{"compound": "O6SnSr2Ti", "space_group": "Fm-3m, #225", "method": "r2SCAN meta-GGA", "remark": "doubtful: the cell and its end members may not have kept one structure", "mixing enthalpy with respect to Pm-3m SrTiO3 and Pm-3m SrSnO3 [meV atom⁻¹]": -1.238}